DFT results

Crystal; Symmetry; Case; Functional; Remark; Computed bandgap [eV]; observed
YLaO3; P3m1, #156; 2.5 GPa; WC; -; 4.0; -
HfCs2S3; P21/m, #11; -0.75% [001] uniaxial strain; GLLB-SC; -; 3.1; -
InZr2C MAX phase; -; -3% [0001] uniaxial strain; LDA; -; 0.0; -
tetragonal SnBaF4; -; -; LDA; -; 3.5; -
ordered Ge1.5Si1.5N4; C2, #5; -; HSE03; -; 4.2; -
Ti3AlB; Pm-3m; -3.6% uniaxial strain along [110]; revPBE; -; 0.0; -
S; P3121; -; GW (G₀W₀@LDA); -; 2.9; S (Fddd): band gap 2.6 eV (300 K)
TiGe2O6; C222, #21; 2.5 GPa; GLLB-SC; -; 7.1; -
SeBr; Aea2, #41; 8 GPa; LDA; doubtful: the gap is so narrow that the bands may be crossed or inverted; 0.1; -
LiNa2ClBr2; P3m1, #156; -1% isotropic strain within the (0001) plane; GW (G₀W₀@LDA); -; 6.6; -
η-Ru2Zr4N; -; 8 GPa; LDA; -; 0.0; -
ordered AlP0.5As0.5; C2, #5; -; HSE06; -; 2.1; -
FeCl2; C2/m, #12; +1.5% uniaxial deformation along [010], cell otherwise fixed; WC; not the ground state; 0.0; -
sudburyite (PdSb); P63/mmc; at 4 GPa; SCAN; -; 0.0; PdSb (B8_1, P63/mmc) at ambient pressure: band gap 0 eV (a metal, no gap)
BN; F-43m, #216; +1.5% isotropic strain within the (111) plane; B3LYP; -; 6.5; unstrained BN (zincblende, F-43m): band gap 6.4 eV (300 K, indirect)
SbScSe2Te; R3m; -; r2SCAN0; -; 1.3; -
hcp Tl; -; 4.5 GPa; PBEsol; -; 0.0; Tl (P63/mmc) at ambient pressure: band gap 0 eV (a metal, no gap)
SrZn5; P6/mmm; on the lattice of CaZn5; r2SCAN; -; 0.0; -
Bi2Mg2Ca; P-3m1, #164; -4.5% uniaxial deformation along [11-20], cell otherwise fixed; GW (G₀W₀@PBEsol); -; 1.1; -
RbHSO4; P21/c; on the lattice of CsHSO4; HSE06@PBE; -; 7.1; -
ordered CdS0.5Se0.5; P3m1, #156; -; PBEsol+SOC; -; 0.5; -
BVC2; P63mc, #186; -; HSEsol; doubtful: the step to a band edge, which was taken from another method's bands, may not hold here; 0.0; -
C; -; ultrathin sheet, +0.5% in-plane uniaxial strain perpendicular to the shortest lattice vector; PBE; -; 0.0; -
RuCo2NiSi8; P4/mmm; at 4 GPa; LDA; -; 0.0; -